RPBE//rev-vdW-DF2 predicts that Al(acac)I2 adsorbed on Al/Cu-terminated θ-CuAl2(101) (acac: acetylacetonate) (remark: the same calculation in rev-vdW-DF2 missed its lab check; some starts fell apart, so it may be short-lived) has an adsorption energy (negative if bound) of 0.75 eV and a formation energy (against Al(s), CH4(g), H2O(g), HI(g) and H2(g)) of 3.27 eV.
optB88-vdW//rev-vdW-DF2 predicts that SiH₂I₂ adsorbate on the Si-terminated (111) surface of CoSi₂ precovered with 3.4 C₂H₅C₅H₄ per nm² (supercell area of 1.49 nm²) (remark: the same calculation in rev-vdW-DF2 missed its lab check on clean surfaces; the layer has a lower arrangement that the search missed) has an adsorption energy (negative if bound) of -0.66 eV.
RPBE//rev-vdW-DF2 gives HI adsorbed on Mo(110) precovered with 12.5 CO per nm² (1.12 nm² cell) (remark: the same calculation in rev-vdW-DF2 missed its lab check on clean surfaces) an adsorption energy (negative if bound) of 0.06 eV.
rev-vdW-DF2 gives C₂H₂ adsorbed on a silicon-terminated Mo₃Si(110) slab precovered with 11.8 nitrogen atoms per nm² (supercell area of 1.35 nm²) (remark: this method missed its lab check on clean surfaces; the surface itself rearranges; the layer rearranges into a higher form than its reference, and a lower one may exist; the layer has a lower arrangement that the search missed; may include a further rebuilding of the surface) an adsorption energy (negative if bound) of -2.28 eV and a change in adsorption energy from the clean surface (positive if weaker) of 0.02 eV.
r²SCAN+rVV10 gives EtSH adsorbed on α-quartz SiO2(0001) with 9.7 F per nm² (adsorbed without dissociation, 0.70/nm²) (remark: not checked against measurements) an adsorption energy (negative if bound) of -0.31 eV.
rev-vdW-DF2//r²SCAN+rVV10 gives AsH₃ on F-terminated wurtzite ZnO(101̄0), 11.9 F per nm² (adsorbed without dissociation, 0.75/nm²) (remark: not checked against measurements; the surface is metastable, as it has a lower form) an adsorption energy (negative if bound) of -0.39 eV.
RPBE-D3//r²SCAN+rVV10 predicts that HNMe2 adsorbed on bare diamond(100), with symmetric dimers (2×1) (adsorbed without dissociation, 0.99/nm²) (remark: the same calculation in r2SCAN+rVV10 missed its lab check; electrons probably enter the slab's conduction band, so it's sensitive to the cell and method) has an adsorption energy (negative if bound) of -0.78 eV.
RPBE-D3//r²SCAN+rVV10 gives SiH(NMe2)3 adsorbed on hydroxylated rutile SnO2(110), with 4.7 terminal OH and 4.7 bridging OH per nm² (coverage 0.78 per nm², intact) (remark: not checked against measurements; depends on the slab's thickness; at best metastable, as a reacted form is lower in r2SCAN+rVV10) an adsorption energy (negative if bound) of -0.72 eV.
r²SCAN+rVV10 gives methanol adsorbed on clean Nb(110) (adsorbed without dissociation, 0.81/nm²) (remark: this method missed its lab check; at best metastable, as a reacted form is lower in r2SCAN+rVV10) an adsorption energy (negative if bound) of -1.05 eV.
RPBE//rev-vdW-DF2 gives atomic iodine on the Si-terminated (011) surface of PtSi (lattice axes b < a < c), precovered with 4.4 PF₃ per nm² (supercell area of 1.58 nm²) (remark: the same calculation in rev-vdW-DF2 missed its lab check on clean surfaces; the layer rearranges into a lower form than its reference; an adsorbed state may be short-lived; the search may have missed a lower arrangement of the layer) an adsorption energy (negative if bound) of -1.38 eV and a change in adsorption energy from the clean surface (positive if weaker) of 0.94 eV.
r²SCAN+rVV10//rev-vdW-DF2 predicts that atomic I on CH₂CHCH₂-precovered Ru(0001) (2.9 CH₂CHCH₂/nm²) (supercell area of 1.02 nm²) (remark: the same calculation in rev-vdW-DF2 missed its lab check on clean surfaces) has an adsorption energy (negative if bound) of -3.89 eV and a change in adsorption energy from the clean surface (positive if weaker) of 0.01 eV.
HSE06-D3//r²SCAN+rVV10 gives NH₂ on fluorinated α-Al₂O₃(11̄02) with 8.2 nm⁻² terminal F and 8.2 nm⁻² bridging F (adsorbed without dissociation, 0.82/nm²) (remark: not checked against measurements; the surface is metastable, as it has a lower form; a bond of the surface opens) an adsorption energy (negative if bound) of -1.94 eV.
HSE06-D3//r²SCAN+rVV10 gives SiMe3(NHSiMe3) adsorbed on bare rutile TiO2(110) (adsorbed without dissociation, 0.87/nm²) (remark: not checked against measurements; depends on the slab's thickness) an adsorption energy (negative if bound) of -1.69 eV.
rev-vdW-DF2 predicts that SiMe3(NMe2) adsorbed on Pt(111), with a quarter layer of O in fcc hollows (2×2) (adsorbed without dissociation, 0.94/nm²) (remark: not checked against measurements) has an adsorption energy (negative if bound) of -1.07 eV.
r²SCAN+rVV10 gives ZnEt2 adsorbed on InP(100)-(2×2), ending in P dimers with one H each (adsorbed without dissociation, 0.72/nm²) (remark: not checked against measurements) an adsorption energy (negative if bound) of -0.83 eV.
r²SCAN+rVV10 predicts that SiHMe3 adsorbed on hydroxylated monoclinic HfO2(001), with 7.6 bridging OH per nm² (coverage 0.95 per nm², intact) (remark: not checked against measurements) has an adsorption energy (negative if bound) of -0.70 eV.
optB88-vdW//rev-vdW-DF2 gives Ru(CO)4 adsorbed on Ru/Si-terminated CsCl-type RuSi(110) precovered with 16.5 Ru per nm² (supercell area of 0.97 nm²) (remark: the same calculation in rev-vdW-DF2 missed its lab check on clean surfaces; the program warned about an electronic state; an adsorbed state may be short-lived; it may split as it lands) an adsorption energy (negative if bound) of -5.07 eV.
RPBE//rev-vdW-DF2 predicts that AlCl₃ adsorbed on the Ni(111) surface (remark: the same calculation in rev-vdW-DF2 missed its lab check; some starts fell apart, so it may be short-lived) has an adsorption energy (negative if bound) of -0.68 eV and a formation energy (against Al(s), HCl(g) and H2(g)) of -3.57 eV.
optB88-vdW//rev-vdW-DF2 gives RhCl3 adsorbed on Al/Rh-terminated RhAl(110) precovered with 7.9 CH3 per nm² (1.01 nm² cell) (remark: the same calculation in rev-vdW-DF2 missed its lab check on clean surfaces; an adsorbed state may be short-lived) an adsorption energy (negative if bound) of -1.77 eV.
optB88-vdW//rev-vdW-DF2 gives Al(CH3CH(CH2)CH3)3 adsorbed on Al/Ni-terminated NiAl(110) precovered with 3.0 (EtCp) per nm² (supercell area of 1.64 nm²) (remark: the same calculation in rev-vdW-DF2 missed its lab check on clean surfaces) an adsorption energy (negative if bound) of -1.18 eV.
RPBE-D3//r²SCAN+rVV10 predicts that MoO₂Cl₂ adsorbed on fluorinated hexagonal La₂O₃(0001) with 15.0 F per nm² (adsorbed without dissociation, 0.83/nm²) (remark: not checked against measurements; one of several forms of this termination; the surface is metastable, as it has a lower form) has an adsorption energy (negative if bound) of -0.69 eV.
RPBE-D3//r²SCAN+rVV10 gives aniline adsorbed on AlN(10-10), with one NH2 on each top Al and one H on each top N (adsorbed without dissociation, 1.08/nm²) (remark: not checked against measurements) an adsorption energy (negative if bound) of -0.64 eV.
rev-vdW-DF2 predicts that SiH₄ on Co/Si-terminated CoSi(100) with 3.2 Me-amd nm⁻² preadsorbed (1.56 nm² cell, Me-amd: N,N'-dimethylacetamidinate) (remark: this method missed its lab check on clean surfaces; it may split as it lands; the layer has a lower arrangement that the search missed) has an adsorption energy (negative if bound) of -0.87 eV.
optB88-vdW//rev-vdW-DF2 gives SiHCl3 adsorbed on Ni/Si-terminated NiSi(111) precovered with 1.9 dmap per nm² (1.54 nm² cell, dmap: 1-dimethylamino-2-propoxide) (remark: the same calculation in rev-vdW-DF2 missed its lab check on clean surfaces; the layer has a lower arrangement that the search missed) an adsorption energy (negative if bound) of -0.54 eV.